| formula | space group | case | method | remark | result |
|---|---|---|---|---|---|
| Sr₂PtCuAs₂ | P6̄m2 | - | HSE06 | without LO-TO splitting | highest zone-center phonon 226 cm⁻¹ |
| InAlGa2As4 | I-4 | - | r2SCAN+D4+SOC | - | volume 23.8 Å³ per atom |
| MgCu2O3 | Pmmn | - | HSE06 | - | formation energy -1.16 eV per atom |
| K₂O | P4₂/mnm | - | WC | doubtful | hole mass (harmonic mean over directions) 3.828 m_e |
| WFe₃Si₂ | P4/mmm | [100] axis strained uniaxially by -0.75% | PBEsol | without LO-TO splitting | highest zone-center phonon 446 cm⁻¹ |
| YZrIn₄ | F4̄3m | - | r2SCAN | - | density 7.512 g/cm³; mean distance to the nearest neighbour 3.088 Å; lattice constant a 8.269 Å; mean distance from the In site to its 6 nearest neighbours 2.923 Å |
| Tl₂In₂Br₅Cl | P1 | - | PBEsol | - | transverse speed of sound in a polycrystal 0.918 km/s; elastic Debye temperature 94.76 K |
| MgBiO₃ | R3̄ | - | MACE-MPA-0 (machine-learned potential) | - | bulk modulus 126 GPa |
| MgSc₂GeO₆ | P3̄m1 | biaxial ε∥ = +0.8%, (0001) plane | PBEsol | - | lowest optical phonon at the zone centre (negative if imaginary) 63.13 cm⁻¹ |
| Sr₄Po₃S | Pm3̄m | - | r2SCAN+D3(BJ)-ATM | without LO-TO splitting | highest zone-center phonon 140 cm⁻¹ |
| Zr₃N₄ | R3̄m | biaxial ε∥ = -0.8%, (0001) plane | PET-OMAD-S (machine-learned potential) | - | energy relative to the unstrained cell 2.379 meV/atom; mean in-plane stress, positive in tension -3.998 GPa |
| TaGaF₆ | Fm3̄m | - | SevenNet-l3i5 (machine-learned potential) | - | lowest optical phonon at the zone centre (negative if imaginary) 34.51 cm⁻¹ |